Computed values

We ran vdW-DF2 on monoclinic SrHfV2O8 (No. 12) (+0.75% uniaxial strain along [001]) and found that its strain energy is 0.173 meV/atom and its uniaxial stress (tension positive) is 0.580 GPa. When monoclinic potassium fluoroselenite (No. 11) (+1.6% uniaxial strain along [100], other dimensions held) is calculated with MACE-MPA-0 (machine-learned potential), the strain energy is 0.673 meV/atom and the uniaxial stress (tension positive) is 0.629 GPa.